{"compound": "diffusion of the pair of substitutional Ru and a vacancy on Al sites along the Σ5 (310)[001] symmetric tilt grain boundary in CsCl-type IrAl", "method": "DFT-PBEsol", "remark": "not checked against measurements; not relaxed in its magnetic state", "point-defect segregation energy from bulk IrAl (negative if exothermic) [eV]": -0.86}